Calculated properties

[DFT (LDA)] TiVAl2 in P4/mmm, (110) surface, 9.6 Å film: theoretical electronic band gap = 0.00 eV
[DFT-HSE06] (1 0 0) Pb₃Sn₂SeTe₄ surface in #139, 8.9 Å thick layer: theoretical electronic band gap = 0.90 eV
[DFT-HSE06] FrLuS2, (11-20) film, about 8 Å thick (on the ordered crystal's own axes): theoretical electronic band gap = 3.17 eV
[DFT-HSE06] Cs8AgAuBr6 in Immm: theoretical electronic band gap = 2.77 eV